{"compound": "baddeleyite-type hafnium oxide", "system": "Pd_Hf center, N↑ − N↓ equivalent to 1 μB at q = +1 and 0 μB at q = 0", "method": "DD-r²SCAN", "remark": "such values missed their lab check", "photon energy of vertical emission on electron capture at charge +1, if radiative [eV]": 4.49}
{"compound": "α-gallium nitride", "system": "Pd_Ga center, N↑ − N↓ equivalent to 2 μB at q = -1 and 1 μB at q = -2", "method": "HISS", "remark": "such values missed their lab check", "photon energy of vertical emission on electron capture at charge -1, if radiative [eV]": 0.16, "vertical electron photoionization energy of the defect in charge state -2 [eV]": 1.37, "vertical emission energy for radiative hole capture at charge state -2 [eV]": 2.69, "E_opt (vertical), hole photoionization to the valence band from charge -1 [eV]": 3.90}
{"compound": "β-silicon nitride", "system": "Si_N-V_N associate, 3-fold Si-coordinated N site (mean distance 1.73 Å) and 3-fold Si-coordinated N site (mean distance 1.74 Å), total magnetic moment 1 μB for q = +3 and 0 μB for q = +2", "method": "HSE06", "remark": "the pair isn't bound at some charges; such energies were too low in their lab check", "photon energy of vertical emission on electron capture at charge +3, if radiative [eV]": 4.97, "E_opt (vertical), hole photoionization to the valence band from charge +3 [eV]": 0.80}
{"compound": "4H-silicon carbide", "space_group": "P63mc, #186", "system": "Cl_C center, at a hexagonal (h) C lattice site, total spin moment 0 μB in the +3 charge state and 1 μB in the +2 charge state, a metastable rather than ground state in the +3 charge state", "method": "HISS", "remark": "such values missed their lab check", "photon energy of vertical emission on electron capture at charge +3, if radiative [eV]": 1.08, "vertical electron photoionization energy of the defect in charge state +2 [eV]": 2.25, "vertical emission energy for radiative hole capture at charge state +2 [eV]": 1.43, "E_opt (vertical), hole photoionization to the valence band from charge +3 [eV]": 2.60}
{"compound": "IGZO", "space_group": "P2/m, #10", "system": "N_i center, cation-ordered structure, total magnetic moment 1 μB for q = +2 and 2 μB for q = +1, metastable configuration at q = +2", "method": "DD-r²SCAN", "remark": "one charge is never the lowest (negative U); such values missed their lab check", "photon energy of vertical emission on electron capture at charge +2, if radiative [eV]": 1.00, "E_opt (vertical), hole photoionization to the valence band from charge +2 [eV]": 3.09}
{"compound": "zinc-blende Si0.5Ge0.5", "system": "Co_i center, alloy with ordered site occupancy, spin-only moment 2 μ_B at charge state +1, 3 μ_B at charge state 0", "method": "HISS", "remark": "such values missed their lab check", "photon energy of vertical emission on electron capture at charge +1, if radiative [eV]": 0.06, "vertical electron photoionization energy of the defect in charge state 0 [eV]": 0.08, "vertical emission energy for radiative hole capture at charge state 0 [eV]": 1.27, "E_opt (vertical), hole photoionization to the valence band from charge +1 [eV]": 1.29}
{"compound": "diamond-cubic germanium", "system": "Co_Ge center, N↑ − N↓ equivalent to 2 μB at q = -1 and 3 μB at q = -2", "method": "HSE06", "remark": "this level is far from its measurements; such energies were too low in their lab check", "photon energy of vertical emission on electron capture at charge -1, if radiative [eV]": 0.45, "vertical electron photoionization energy of the defect in charge state -2 [eV]": 0.52, "vertical emission energy for radiative hole capture at charge state -2 [eV]": 0.27, "E_opt (vertical), hole photoionization to the valence band from charge -1 [eV]": 0.34}
{"compound": "monoclinic gallium oxide", "system": "V_Ga center, at the Ga site with 4 O neighbors (average distance 1.84 Å), spin moment 1 μB in the 0 charge state and 2 μB in the -1 charge state, with the 0 charge state in a metastable structure", "method": "DD-r²SCAN", "remark": "one charge is never the lowest (negative U); may be a broken-symmetry spin state; such values missed their lab check", "photon energy of vertical emission on electron capture at charge 0, if radiative [eV]": 2.06, "vertical electron photoionization energy of the defect in charge state -1 [eV]": 4.91}
{"compound": "α-quartz SiO2", "space_group": "P3221", "system": "Mg on Si's site next to Sn on Si's site, net spin 1 μB at charge -1 and 0 μB at charge -2, in a metastable form at charge -2", "method": "r2SCAN", "remark": "such energies were too low in their lab check", "photon energy of vertical emission on electron capture at charge -1, if radiative [eV]": 2.54, "vertical electron photoionization energy of the defect in charge state -2 [eV]": 4.90, "vertical emission energy for radiative hole capture at charge state -2 [eV]": 1.71, "E_opt (vertical), hole photoionization to the valence band from charge -1 [eV]": 4.06}
{"compound": "diamond cubic silicon", "space_group": "Fd-3m, #227", "system": "Bi_Si-V_Si associate, N↑ − N↓ equivalent to 1 μB at q = 0 and 2 μB at q = -1", "method": "r2SCAN", "remark": "the spin is unsure; may be a broken-symmetry spin state; such energies were too low in their lab check", "photon energy of vertical emission on electron capture at charge 0, if radiative [eV]": 0.14, "vertical electron photoionization energy of the defect in charge state -1 [eV]": 0.30, "vertical emission energy for radiative hole capture at charge state -1 [eV]": 0.48, "E_opt (vertical), hole photoionization to the valence band from charge 0 [eV]": 0.63}
{"compound": "Si2N2O", "space_group": "Cmc21", "system": "Zn on Si's site, net spin 2 μB at charge 0 and 1 μB at charge -1, in a metastable form at charge -1", "method": "DD-r²SCAN", "remark": "such values missed their lab check", "photon energy of vertical emission on electron capture at charge 0, if radiative [eV]": 4.79, "vertical electron photoionization energy of the defect in charge state -1 [eV]": 6.89, "vertical emission energy for radiative hole capture at charge state -1 [eV]": 1.16, "E_opt (vertical), hole photoionization to the valence band from charge 0 [eV]": 3.26}
{"compound": "monoclinic ZrO2", "space_group": "P21/c", "system": "Re on Zr's site, net spin 2 μB at charge -1 and 1 μB at charge -2, in a metastable form at charge -2", "method": "r2SCAN", "remark": "one charge is never the lowest (negative U); one charge would lose its carrier to a band; the host also self-traps holes; such energies were too low in their lab check", "vertical emission energy for radiative hole capture at charge state -2 [eV]": 2.87}
{"compound": "wurtzite aluminum nitride", "system": "C_N center, total magnetic moment 0 μB for q = +5 and 1 μB for q = +4, metastable configuration at q = +4", "method": "DD-r²SCAN", "remark": "it has rearranged away from the named sites; an unsure charge correction; such values missed their lab check", "photon energy of vertical emission on electron capture at charge +5, if radiative [eV]": 4.62, "E_opt (vertical), hole photoionization to the valence band from charge +5 [eV]": 2.03}
{"compound": "corundum (alumina)", "system": "Ru_i center, total magnetic moment 1 μB for q = +3 and 0 μB for q = +2, metastable configuration at q = +2", "method": "HISS", "remark": "such values missed their lab check", "photon energy of vertical emission on electron capture at charge +3, if radiative [eV]": 5.37, "vertical electron photoionization energy of the defect in charge state +2 [eV]": 7.67, "vertical emission energy for radiative hole capture at charge state +2 [eV]": 1.78, "E_opt (vertical), hole photoionization to the valence band from charge +3 [eV]": 4.08}
{"compound": "zinc-blende gallium arsenide", "system": "P_Ga center, N↑ − N↓ equivalent to 0 μB at q = +2 and 1 μB at q = +1", "method": "r2SCAN", "remark": "such energies were too low in their lab check", "photon energy of vertical emission on electron capture at charge +2, if radiative [eV]": 0.35, "vertical electron photoionization energy of the defect in charge state +1 [eV]": 0.71, "vertical emission energy for radiative hole capture at charge state +1 [eV]": 0.25, "E_opt (vertical), hole photoionization to the valence band from charge +2 [eV]": 0.61}
{"compound": "HfZrO4", "space_group": "Pc", "system": "W on Hf's site, net spin 0 μB at charge +2 and 1 μB at charge +1", "method": "r2SCAN", "remark": "the host also self-traps holes; such energies were too low in their lab check", "vertical emission energy for radiative hole capture at charge state +1 [eV]": 1.58, "E_opt (vertical), hole photoionization to the valence band from charge +2 [eV]": 3.30}
{"compound": "zinc-blende gallium phosphide", "space_group": "F-43m, #216", "system": "O_P center, N↑ − N↓ equivalent to 0 μB at q = +1 and 1 μB at q = 0", "method": "HSE06", "remark": "this level is far from its measurements; such energies were too low in their lab check", "photon energy of vertical emission on electron capture at charge +1, if radiative [eV]": 0.57, "vertical electron photoionization energy of the defect in charge state 0 [eV]": 1.30, "vertical emission energy for radiative hole capture at charge state 0 [eV]": 0.95, "E_opt (vertical), hole photoionization to the valence band from charge +1 [eV]": 1.69}